| Crystal | Symmetry | System | Theory | Substitution energy [eV] |
|---|---|---|---|---|
| BiLa<sub>6</sub>Se<sub>5</sub> | C2/m | Te-for-Se substitution (site 1 of 3), 1 in 15 | MACE-MPA-0 (machine-learned potential) | 0.92 |